First-principles data

adsorbate-free Pt(111), Cl atom (in BCl2; bonded to B, and to Pt of the surface) of the adsorbed product of the step BCl3 → BCl2* + Cl*, adsorbed at an areal density of 0.94/nm² by r²SCAN+rVV10 (remark: the program warned about the relaxation's electronic state; the product may have lower forms) -> length of the Cl–B bond 1.88 angstrom, Cl–Pt(surf) bond length 2.51 angstrom, vertical distance above the highest heavy atom of the adsorbate-free surface 2.5 angstrom
fluorinated monoclinic HfO2(001), with 7.6 bridging F per nm², Cl atom (bonded to B; one of 2 alike) of intact adsorbed BCl3, coverage 0.95 per nm² by r²SCAN+rVV10 (remark: one of several forms of this termination; the surface is metastable, as it has a lower form; partly dissociated, with a bond stretched by over 18%) -> length of the Cl–B bond 1.80 angstrom, vertical distance above the highest heavy atom of the adsorbate-free surface 2.3 angstrom